Computed values

At the DFT-r2SCAN level, CuTiF6 [I4/mmm] shows an effective density of states at the valence band edge at 300 K of 3.1e+20 cm⁻³, a ΔE to next VB (same spin) of 1.04 eV and an energy spacing ΔE between the α- and β-spin valence-band tops of 0.84 eV.
According to DFT-r2SCAN, trigonal NaPtTeO₆ [P3̄1c, #163] has an average volume of sodium atoms by Bader partitioning of 8.5 Å3, an average volume of platinum atoms by Bader partitioning of 12.1 Å3, an average volume of tellurium atoms by Bader partitioning of 8.9 Å3 and an average volume of oxygen atoms by Bader partitioning of 14.7 Å3.
According to r²SCAN+rVV10, rhombohedral Ba₂RhCu [R3m, #160] has a mean imaginary part of the interband dielectric function from 800 to 2500 nm of 24.
According to DFT-r2SCAN, tetragonal LaY₃Al₄ [P4/mmm, #123] has a La 5d orbital occupancy per atom of 2.5, a La 5d-band center vs. EF (occupied states) of -2.13 eV, a La 4f orbital occupancy per atom of 0.2, a La 4f-band center vs. EF (occupied states) of -1.21 eV, an Y 4d orbital occupancy per atom of 2.1 and an Y 4d-band center vs. EF (occupied states) of -2.10 eV.
According to DFT-HSE06, trigonal SrEuZn₂O₂S₂ [P3m1, #156] has a calculated band gap Eg of 0.98 eV.
According to r²SCAN+rVV10, trigonal AlSnS₂ [P3m1, #156] has an Im ε_inter at ħω = 3 eV of 4.2 and an Im ε_inter at ħω = 5 eV of 8.1.
According to GW (G0W0 from HSE06), trigonal LiYbAlF₆ [P3̄1c, #163] has a Z_VBM of 0.81 and a Z factor at the conduction band edge of 0.91.
At the r²SCAN shifted to the HSE06 gap+SOC level, LiTlZnBr4 [P21/m] shows a long-wavelength limit of the optical refractive index n∞ of 1.95, an optical permittivity ε_opt of 3.82, a refractive index n (λ = 589 nm) of 2.01, a zero-frequency electronic birefringence Δn(0) of 0.080, a refractive-index anisotropy at 589 nm of 0.094 and an Abbe number Vd of 23.
At the r²SCAN+rVV10 level, triclinic C₂₈H₂₄Co₂N₆O₁₂ [P1̄, #2] shows an effective mass of electrons at an angle of 8° to [11̄0] of 1.5 m₀ and an effective mass of electrons at an angle of 7° to [110] of 9.3 m₀.
At the DFT-r2SCAN level, cubic K₂HoPuO₆ [Fm3̄m, #225] shows a ΔE to next VB (same spin) of 0.00 eV.
According to DFT-r2SCAN, ZrMnAu6 [C2/m] has a partial DOS of Zr 4d states at EF per eV and Zr atom of 1.00, a partial DOS of Mn 3d states at EF per eV and Mn atom of 0.27 and a partial DOS of Au 5d states at EF per eV and Au atom of 0.080.
According to DFT-r2SCAN, C14 GdRu₂ has a mean atoms-in-molecules (AIM) charge on Gd of 1.43 e and a mean atoms-in-molecules (AIM) charge on Ru of -0.72 e.
According to DFT-r2SCAN, Nb2Co4Zn3 [C2/m] has a C46 of -37.1 GPa.
According to DFT-r2SCAN, orthorhombic Ti₃SnH₂ [Ama2, #40] has a partial DOS of Ti 3d states at EF per eV and Ti atom of 1.04, a partial DOS of Sn 5s states at EF per eV and Sn atom of 0.004, a partial DOS of Sn 5p states at EF per eV and Sn atom of 0.086 and a partial DOS of H 1s states at EF per eV and H atom of 0.007.
According to DFT-r2SCAN, orthorhombic TaV₅Mo₆ [Immm, #71] has an average volume of tantalum atoms by Bader partitioning of 15.2 Å3, an average volume of vanadium atoms by Bader partitioning of 10.9 Å3 and an average volume of molybdenum atoms by Bader partitioning of 17.9 Å3.
At the DFT-r2SCAN level, genthelvite (Zn₄Be₃Si₃O₁₂S) shows a mean atoms-in-molecules (AIM) charge on Zn of 1.28 e, a mean atoms-in-molecules (AIM) charge on Be of 1.76 e, a mean atoms-in-molecules (AIM) charge on Si of 3.32 e, a mean atoms-in-molecules (AIM) charge on O of -1.62 e and a mean atoms-in-molecules (AIM) charge on S of -0.96 e.